Calculations on Mn2Co2PdNi3 intermetallic (Pmm2, orthorhombic) with PBEsol (remark: doubtful) yield a net magnetic moment μ of 1.21 μB/atom. With PBEsol, we obtain for CrTiNbN3 (P3m1) (remark: doubtful) a heat of formation of -1.12 eV atom⁻¹. With LDA, we obtain for Sc2ZnSiO6 (P21/c, monoclinic) (under +0.75% shear between [100] and [010]) (remark: doubtful) a hole conductivity effective mass (directional harmonic mean) of 2.347 mₑ. With PBE, we obtain for gallium aluminum nitride (GaAl2N3) (Cm, monoclinic) an atomic volume of 11.0 Å³ per atom. With PET-MAD-S 1.6 (machine-learned potential), we obtain for niobium ruthenium carbide (NbRuC) (P-62m, hexagonal) a heat of formation of -0.06 eV atom⁻¹. With PBE+D3(BJ), we obtain for ice VIII (dihydrogen monoxide) (-0.5% (001) biaxial strain) an a of 4.676 Å, a length of lattice vector c of 6.779 Å, a ρ of 1.614 g/cm³, an average nearest-neighbor distance ⟨dNN⟩ of 0.991 Å and a lattice strain Δd/d0 of the (001) planes of 0.167 %. In the lab, unstrained H2O (ice VIII, I41/amd) shows a = 4.8, c = 6.99 Å (110 K) and a density of 1.5 g/cm³ (110 K). With optB88-vdW, we obtain for calcia (Fm-3m, cubic) (with the lattice vectors of SrO) a calculated minimum direct energy gap of 3.213 eV. Experimentally, unstrained CaO (NaCl structure, Fm-3m) has a smallest direct gap of 6.88 eV (2 K, at X). With r²SCAN, we obtain for BaSrZrTiO6 (P42/mmc, tetragonal) a heat of formation of -3.50 eV atom⁻¹. Calculations on titanium aluminum carbide (Ti3Al3C5) (P63/mmc, hexagonal) with vdW-DF-C09 yield a calculated energy gap of 0.00 eV. Calculations on CrB-type CuZr with PBE (remark: doubtful: it includes the strain energy of another functional's geometry) yield an energy relative to the Cm phase of 4.25 meV per atom. With revTPSS, we obtain for MnFe2 intermetallic (P-3m1, trigonal) an electronic density of states near the Fermi level (within about 0.2 eV) of 1.046 states/eV per atom, a mean magnitude of the group velocity on the Fermi surface of 3.121 10⁵ m/s, a spin polarization P close to the Fermi level of 51.84 % and a highest spin moment of any atom of 2.089 μB. Calculations on orthorhombic LaScO3 (Pnma) with PBEsol yield a heat of formation of -3.65 eV atom⁻¹.